Computed values

crystal, case, functional, remark, result
"Si3H8* → SiH3SiHSiH3* + H* step on PtSi(011) with Si termination, axes b < a < c, and 6.3 Cl per nm² preadsorbed", 1.58 nm² cell, optB88-vdW//rev-vdW-DF2, not checked against measurements; the surface itself rearranges, reaction energy at infinite separation of the adsorbed species 0.27 eV
aqueous oxidation of the Si-H bond of Si(OSiH3)(SiH3)2-H (a cluster model of silicon's native oxide) by ClO⁻, "3 further explicit waters, etchant at 1 mol/L, multistep oxidation", LC-ωPBE-D3(BJ)/SMD//B3LYP-D4, "this method missed its lab check; no saddle was found, so a constrained structure stands in for it; in ωB97M-V/SMD it lies below a neighboring minimum, so is no barrier from that side", "G_rel of the 1st TS (forming Si–O bond, 25 °C, zero at separated reactants) 28.3 kJ/mol"
S diffusion in bulk hcp Ru, -, RPBE, the same calculation in r2SCAN missed its lab check, diffusion barrier of the S_RuV_Ru pair 1.50 eV; migration barrier of the S interstitial or interstitialcy 0.86 eV
an As vacancy near the interface of Al2O3 on cation-terminated In0.5Ga0.5As(001), "7.9 Å into the In0.5Ga0.5As from interface 1, the upper cation-terminated (001) face of In0.5Ga0.5As against Al2O3, at a site bonded to 2 Ga + 2 In", TASK, one site in one model; one charge is only metastable; not converged with the cell's size; the same calculation in HSE06 missed its lab check, (-1/-2) charge transition level above the VBM of In0.5Ga0.5As 1.06 eV